Q: What does r2SCAN+SOC give for monoclinic CdRb2SbH [P21/m, monoclinic] (remark: doubtful: it includes the strain energy of another functional's geometry)?
A: The ΔHf is -0.42 eV/atom.

Task: estimate the PET-OMat-S (machine-learned potential) result for orthorhombic Al8RhIr2 [Immm, orthorhombic].
Answer: ΔHf -0.66 eV/atom

Task: estimate the DFT-PBEsol result for monoclinic Pt2NiRu5 [C2/m, monoclinic].
Answer: ΔHf 0.10 eV/atom

Q: What does DFT-PBEsol give for monoclinic Lu4Te3O4 [C2/m, monoclinic]?
A: The ΔHf is -2.57 eV/atom.

Task: estimate the mBEEF result for rhombohedral Pt3Rh [R-3m, rhombohedral] (remark: doubtful: it includes the strain energy of another functional's geometry).
Answer: ΔHf 0.01 eV/atom

Task: estimate the DFT-PBEsol result for tetragonal ordered InAs0.25P0.25Sb0.5 [I-4, tetragonal].
Answer: ΔHf -0.12 eV/atom

Q: What does DFT-PBEsol give for hexagonal PbCuEr [P63mc, hexagonal]?
A: The ΔHf is -0.40 eV/atom.

Task: estimate the DFT (LDA) result for cubic Ni3Rh [Pm-3m, cubic] (remark: doubtful: it includes the strain energy of another functional's geometry).
Answer: ΔHf 0.06 eV/atom

Q: What does revTPSS give for ZrNbSe3Te [Pm] (remark: doubtful: it includes the strain energy of another functional's geometry)?
A: The ΔHf is -0.99 eV/atom.

Task: estimate the SevenNet-l3i5 (machine-learned potential) result for spinel zinc gallate.
Answer: ΔHf -1.78 eV/atom

Q: What does DFT-PBEsol give for rhombohedral ordered Ba0.5Sr0.5TlI3 [R3, rhombohedral]?
A: The ΔHf is -1.44 eV/atom.

Task: estimate the PET-MAD-S 1.6 (machine-learned potential) result for monoclinic Sc3PTe [P21/m, monoclinic].
Answer: ΔHf -1.26 eV/atom

Q: What does DFT-PBEsol give for BaZnBiSb [I4/mmm]?
A: The ΔHf is -0.60 eV/atom.

Q: What does DFT-PBEsol give for monoclinic In2Sc3YN6 [C2, monoclinic]?
A: The ΔHf is -1.24 eV/atom.

Task: estimate the PET-MAD-S 1.6 (machine-learned potential) result for hexagonal ordered Hf0.5Zr0.5Re2 [P63mc, hexagonal].
Answer: ΔHf -0.42 eV/atom

Task: estimate the MACE-MPA-0 (machine-learned potential) result for monoclinic Pt2RhCo5V4 [Cm, monoclinic].
Answer: ΔHf -0.25 eV/atom